nickel (Ni) in Fm-3m, Zn_Ni, 1 out of 27 | WC (remark: doubtful: it includes the strain energy of another functional's geometry) | substitution energy: -0.4 eV
marcasite-type RuSb2 in Pnnm, neutral Sb-on-Ru antisite, under +0.8% of biaxial strain in the (001) plane, 24-atom cell, Ru-rich | GGA-PBE | defect formation enthalpy ΔH_f: 3.4 eV
YRu2Si2 in I4/mmm | r²SCAN | average DOS within approximately ±0.4 eV of the Fermi level: 0.460 states/eV per atom
FeCo2Ni in P3m1, V_Ni (q = 0), supercell of 36 atoms | r²SCAN | average DOS within approximately ±0.4 eV of the Fermi level: 0.761 states/eV per atom | spin polarization around the Fermi energy: -63.24 % | total spin moment per cell: 61.17 μB | largest local spin magnetic moment μ_spin: 2.850 μB
S-MgCuAl2, (001) facet, 14.1-Å-thick slab | r²SCAN+rVV10 | work function φ: 4.4 eV
niobium pentoxide (Nb2O5), V_O (q = 0) (site 1 of 5) in a sheet, supercell of 28 atoms | r²SCAN | ionization energy: 7.0 eV
Sn2SbS2I3 in Cmc2_1, freestanding sheet, layer count 2 | LDA | theoretical direct band gap: 0.826 eV [experiment: bulk Sn2SbS2I3 (orthorhombic, Cmcm): band gap = 1.77 eV]
VWSi4 in Cmmm, (010) surface, 11.7 Å film | GGA-PBEsol | surface energy γ: 2.6 J/m²
ordered Hf0.5Zr0.5N in P-3m1, V_Hf (q = 0) (site 1 of 2), 36-atom supercell, elemental reference states | GGA-PBEsol (remark: doubtful) | defect formation enthalpy ΔH_f: 2.9 eV
zinc-blende aluminum phosphide in F-43m, (110) facet, 3.9-Å-thick slab | SCAN (remark: doubtful: it includes the strain energy of another functional's geometry) | surface energy γ: 0.8 J/m²
rhombohedral chromium tribromide, freestanding sheet, 1 monolayer | GGA-PBE | magnetic moment: 0.8 μB per atom
AgBiOTe in P4/nmm | GGA-PBEsol | compression modulus: 76 GPa
FeB-type titanium monosilicide, (001) facet, 5.0-Å-thick slab | AM05 | average DOS within approximately ±0.2 eV of the Fermi level: 1.218 states/eV per atom
CaMg2Bi2 in P-3m1, Sb_Bi, 1 out of 12 | HSE06@PBE | theoretical maximum gap around the Fermi energy: 1.241 eV | theoretical highest occupied to lowest unoccupied eigenvalue gap: 1.241 eV
CsRb3Li2In2Cl12 in R3m | GGA-PBEsol | volume per atom: 26 Å³/atom
InGa3SeS3 in P3m1 | LDA | theoretical maximum gap around the Fermi energy: 0.841 eV | theoretical highest occupied to lowest unoccupied eigenvalue gap: 0.841 eV
ordered Ge0.2Si0.8 in C2/m, As_Ge, 1 out of 6 | GGA-PBE | substitution energy: 0.5 eV
Li4In3GaSe8 in R3m | GGA-PBE | ΔE_mix vs. R3m LiInSe2 and R3m LiGaSe2: 0.533 meV atom⁻¹
Si2CN4 in Aea2 | HSE06@PBE | theoretical E_gap: 5.7 eV
In5GaP3As3 in Cm | GGA-PBEsol | density: 5.153 g cm⁻³ | ⟨d_NN⟩: 2.517 Å | unit-cell edge length a: 15.52 Å | lattice constant b: 4.173 Å | c: 9.942 Å | conventional unit-cell parameter β: 105.7 degrees
Li6CuAl in P-6m2, Ag_Li (site 1 of 2), doped with 8.33% silver | r²SCAN | average DOS within approximately ±0.4 eV of the Fermi level: 0.341 states/eV per atom
WMo2C3 in P-6m2, Cr_Mo, 1 out of 8 | MACE-MPA-0 (machine-learned potential) | substitution energy: 0.7 eV
Li2F in P-3m1, (11-20) facet, 4.3-Å-thick slab | GGA-PBE | work function φ: 2.6 eV
AgRu in P-6m2, (11-20) facet, 6.7-Å-thick slab | RPBE | work function φ: 4.2 eV
TiS in P-6m2, (11-20) surface, 9.8 Å film | optB88-vdW | average DOS within approximately ±0.2 eV of the Fermi level: 0.721 states/eV per atom
ordered GaP0.5As0.5 in Pm | GFN1-xTB (tight binding) | volume per atom: 23 Å³/atom
silicon carbide (SiC) in P3m1, H_i (q = 0), 40-atom supercell, elemental reference states | r²SCAN | defect formation enthalpy ΔH_f: 3.4 eV
HfPt3Se8 in P2/m, freestanding sheet, layer count 2 | PBE+D3(BJ) | ⟨d_NN⟩: 2.535 Å | vertical distance between the top and bottom atoms: 8.879 Å | mean layer spacing: 5.412 Å
ordered AlAs0.75Sb0.25 in Pmm2, As_Sb (q = 0), supercell of 32 atoms | PBE0@PBE | theoretical maximum gap around the Fermi energy: 2.338 eV | theoretical highest occupied to lowest unoccupied eigenvalue gap: 2.338 eV
corundum-type indium oxide in R-3c, (0001) facet, 4.8-Å-thick slab | GGA-PBEsol | theoretical direct band gap: 1.225 eV [experiment: bulk In2O3 (cubic, Ia-3): band gap = 2.8 eV]
ScVC2 in R-3m, (11-20) facet, 9.2-Å-thick slab | RPBE | work function φ: 3.3 eV
TiNbB2 in Pmn2_1, (100) facet, 4.6-Å-thick slab | GGA-PBE | surface energy γ: 3.3 J/m²